TaNb₃Ni₁₆Al₄ in P4̄3m, no. 215; PBEsol (remark: doubtful: the cell and its end members may not have kept one structure); NbNi₄Al–TaNi₄Al mixing energy (F4̄3m endmembers as reference) -0.239 meV/atom
TaNbNi₈Al₂ in P4̄m2, no. 115; LDA (remark: doubtful: it includes the strain energy of another functional's geometry); NbNi₄Al–TaNi₄Al mixing energy (F4̄3m endmembers as reference) -0.466 meV/atom
Ta₃NbNi₁₆Al₄ in P4̄3m, no. 215; HSE06 (remark: doubtful: the cell and its end members may not have kept one structure); NbNi₄Al–TaNi₄Al mixing energy (F4̄3m endmembers as reference) -0.426 meV/atom